wurtzite AlN (P63mc), B on Al's site next to interstitial N by HSE06 hybrid DFT (remark: another spin is within 0.1 eV) → net magnetic moment of the defect with charge +1 2 μB
monoclinic Ca4Ta2O9 (#14), native O interstitial (O_i) by HSE06 hybrid DFT → ε(+2/0) − Ev 0.99 eV, Ec − ε(+2/0) 4.59 eV, ε(0/-2) − Ev 3.02 eV, Ec − ε(0/-2) 2.56 eV